cubic Laves phase DyMn2: theory against experiment

Bulk modulus. Calculations give 56.5 GPa with DFT (r2SCAN). Measurements give 63.2 GPa (C15).